DFT results

formula, symmetry, system, method, remark, result
Pd4AuY, F-43m, -, hybrid DFT (HSE06), -, E_f -0.71 eV/atom
CO2, P4_2/mnm, at 0.5 GPa, HSE06+D3, -, calculated minimum direct band gap 8.830 eV
Mn2P, I4/mcm, -, DFT (LDA), doubtful: it includes the strain energy of another functional's geometry, E_f -0.41 eV/atom
Sc2YLa3O6, C2/m, -, DFT (r2SCAN), -, "lattice parameter a 6.650 Å; b-axis length 11.51 Å; cell length c 6.645 Å; density ρ 4.791 g/cm³; mean distance to the closest neighbouring atom 2.153 Å; ∠(a, c) of the conventional cell 109.5 °"